We ran rigid-ion Morse (force field) on orthorhombic SrTiO₃ in Amm2, #38 (uniaxially strained by +3% along [001]) (remark: doubtful) and found that its strain energy is 8.034 meV per atom and its σ_uniaxial (tensile > 0) is 6.999 GPa. We ran DFT (PBE) on monoclinic InGa₂Al₃N₆ in Cm, #8 (+2.4% biaxial strain parallel to (010)) and found that its m_e* is 0.19 m0.